{"compound": "In3Ir5", "space_group": "No. 65", "method": "r2SCAN", "volume [Å³/atom]": 16.1}
{"compound": "AlV4C2S", "space_group": "No. 187", "method": "r2SCAN", "n(S 3p) per atom summed over filled states": 4.5, "band center ε_3p − E_F of occupied S states [eV]": -6.04}